1. Mg2CdHg2S2Te3 in Cm: LDA mean nearest-neighbour (NN) distance of cadmium for a coordination number of 4 2.692 Å, mean nearest-neighbour (NN) distance of magnesium for a coordination number of 4 2.633 Å
2. MgCd5O6 in C2: GGA-PBEsol mean nearest-neighbour (NN) distance of cadmium for a coordination number of 4 2.197 Å
3. Hg3Cd2SeTe4 in Cm, #8: r²SCAN mean nearest-neighbour (NN) distance of cadmium for a coordination number of 4 2.802 Å
4. MgZnCd2O4 in Cmc2_1, #36: r²SCAN mean nearest-neighbour (NN) distance of cadmium for a coordination number of 4 2.206 Å
5. Cd2Hg3ZnSe3Te3 in Cm: r²SCAN mean nearest-neighbour (NN) distance of cadmium for a coordination number of 4 2.721 Å, mean nearest-neighbour (NN) distance of mercury for a coordination number of 4 2.768 Å
6. ZnCd7S2Se2Te4 in Pm, #6: GGA-PBEsol mean nearest-neighbour (NN) distance of cadmium for a coordination number of 4 2.691 Å, mean nearest-neighbour (NN) distance of zinc for a coordination number of 4 2.581 Å
7. Zn2CdS3 in Cmc2_1, #36: GGA-PBEsol mean nearest-neighbour (NN) distance of cadmium for a coordination number of 4 2.524 Å
8. Cd2Hg3ZnTe6 in Cm, #8: LDA mean nearest-neighbour (NN) distance of cadmium for a coordination number of 4 2.773 Å
9. Zn3Cd5S4Se2Te2 in Cm, #8: r²SCAN mean nearest-neighbour (NN) distance of cadmium for a coordination number of 4 2.640 Å, mean nearest-neighbour (NN) distance of zinc for a coordination number of 4 2.475 Å
10. Zn2Cd4Se3Te3 in Cm: GGA-PBEsol mean nearest-neighbour (NN) distance of cadmium for a coordination number of 4 2.725 Å, mean nearest-neighbour (NN) distance of zinc for a coordination number of 4 2.541 Å
11. Cd2Hg6SSeTe6 in Pm, #6: r²SCAN mean nearest-neighbour (NN) distance of cadmium for a coordination number of 4 2.784 Å, mean nearest-neighbour (NN) distance of mercury for a coordination number of 4 2.796 Å